compound; space group; system; method; result
tetragonal Mn2CoAuSb2; P-4m2, no. 115; -; mBEEF; "density of states within about 0.2 eV of the Fermi level 0.383 states/eV per atom; spin polarisation near the Fermi level 38.88 %; largest spin moment on one atom 4.058 μB"
tetragonal Mo2Ni; I4/mcm, no. 140; -1.6% biaxial strain in the (001) plane; LDA; density of states within about 0.2 eV of the Fermi level 1.071 states/eV per atom
monoclinic HfZrW2C4; P2/m, no. 10; -; r²SCAN+SOC; density of states within about 0.2 eV of the Fermi level 0.266 states/eV per atom
rhombohedral NiCo2CuAl4; R-3m, no. 166; -; OFR2; density of states within about 0.2 eV of the Fermi level 0.483 states/eV per atom
orthorhombic Ti4PdCu; Cmmm, no. 65; -; optB88-vdW; density of states within about 0.2 eV of the Fermi level 0.612 states/eV per atom
cubic PtZn7; Fm-3m, no. 225; +1.5% biaxial strain in the (110) plane, other dimensions held; r2SCAN; "density of states within about 0.2 eV of the Fermi level 0.228 states/eV per atom; mean in-plane stress, positive in tension 3.755 GPa"
trigonal IrCo5Ni4; P3m1, no. 156; at 7.5 GPa; PBEsol; "density of states within about 0.2 eV of the Fermi level 1.147 states/eV per atom; spin polarisation near the Fermi level -47.54 %; largest spin moment on one atom 1.647 μB"
monoclinic Ge2TeSe6; C2/m, no. 12; on the lattice of Sn2TeSe6; r²SCAN+rVV10; density of states within about 0.2 eV of the Fermi level 0.098 states/eV per atom
monoclinic TiZrW2C4; P2/m, no. 10; -; r2SCAN; "density of states within about 0.2 eV of the Fermi level 0.283 states/eV per atom; shear modulus (Hill average) 217.7 GPa; Young's modulus (Hill average) 529.8 GPa; Poisson's ratio (Hill average) 0.217; longitudinal speed of sound in a polycrystal 7.538 km/s; transverse speed of sound in a polycrystal 4.534 km/s"
InAl2; P-3m1; -2% biaxial strain in the (0001) plane; r2SCAN; "density of states within about 0.2 eV of the Fermi level 0.395 states/eV per atom; mean Fermi velocity 13.27 10⁵ m/s; mean in-plane stress, positive in tension -2.696 GPa"
orthorhombic ZrTaMo4; Cmmm, no. 65; +1.2% shear strain between [010] and [001]; WC; density of states within about 0.2 eV of the Fermi level 0.538 states/eV per atom
Ag7Al; Fmmm; -; TPSS; density of states within about 0.2 eV of the Fermi level 0.284 states/eV per atom
orthorhombic Mg3Pt3Zn2; Immm, no. 71; +1.5% biaxial strain in the (001) plane; TASK; density of states within about 0.2 eV of the Fermi level 0.228 states/eV per atom
rhombohedral Ti2Ta5; R-3m, no. 166; -1% uniaxial strain along [11-20]; PBEsol; "density of states within about 0.2 eV of the Fermi level 1.641 states/eV per atom; energy relative to the unstrained cell 0.889 meV/atom; uniaxial stress, positive in tension -1.482 GPa"
monoclinic MgLa2FeO6; C2/m, no. 12; at 6 GPa; PBEsol; "density of states within about 0.2 eV of the Fermi level 0.508 states/eV per atom; spin polarisation near the Fermi level -100 %; largest spin moment on one atom 1.645 μB"
CrRh; Pmma; +3.6% shear strain between [010] and [001]; LAK; "density of states within about 0.2 eV of the Fermi level 1.050 states/eV per atom; mean Fermi velocity 3.463 10⁵ m/s"